First-principles data

Crystal; Space group; Case; Theory; Result
monoclinic InGa₄PN₃Sb; Cm, monoclinic; -; PET-OMat-S (machine-learned potential); bulk modulus K 75 GPa
trigonal Hf₂TiSe₆; P-31m, trigonal; 2D slab, 1-layer slab; r²SCAN+rVV10; VBM depth below vacuum 5.68 eV
Ta2SnO6; C2/m; (010) surface, 3.8 Å film; HSE06; surface energy σ 0.53 J m-2
orthorhombic MgPtPdAu; Pmmm, orthorhombic; neutral palladium antisite on the platinum site, 32-atom supercell, elemental reference states; r2SCAN; energy of formation 0.02 eV